DFT results

We ran r²SCAN on H in an interstitial position (H_i) in Ta2AlC in #194 (another low site, H next to 3 Ta and 3 Al and 1 C, 2.09 Å from the nearest ideal Ta site) and found that its nearest H–Ta separation is 2.07 Å, its nearest H–Al separation is 2.21 Å and its nearest H–C separation is 2.39 Å.